DFT results

crystal  space group  system  theory  remark  log₁₀ K_pair at 100 °C (dilute-limit equilibrium ratio of pair concentration to the product of isolated-solute concentrations, all per host atom)  log₁₀ K_pair at 400 °C (dilute-limit equilibrium ratio of pair concentration to the product of isolated-solute concentrations, all per host atom)
Mo  Im-3m  substitutional-interstitial Mg-C pair (Mg on the Mo site), 108-atom host supercell  PBEsol on rescaled r²SCAN geometries  not checked against measurements; the interaction reaches far, so further shells and periodic images may matter; only an order of magnitude, with no vibrational entropy  4.1  2.7
Ru  P63/mmc  B_i-N_i defect pair, 96-atom host supercell  PBEsol on rescaled r²SCAN geometries  not checked against measurements; may not be converged with the cell's size; may not be converged with the k-mesh; only an order of magnitude, with no vibrational entropy  0.6  0.5